freestanding (001)-oriented ZrO2 thin film 6 cation layers thick, cut from the ferroelectric orthorhombic Pca2_1 phase, polar axis c, 1×2 cell, with 2 × (OH⁻ added on the positive face and H⁺ added on the negative face), doped with 2 N for O and 1 O vacancy per 53 Å² cell, dopants in the outermost cation layer at the polarization's positive face | one-shot HSE06 on r²SCAN+rVV10 orbitals and geometries (remark: the same calculation in r2SCAN+rVV10 missed its lab check; includes a lasting rearrangement of the host; the doped film is only metastable with the dopants in the middle) | segregation energy from the film's middle (negative if favorable): -0.962 eV per N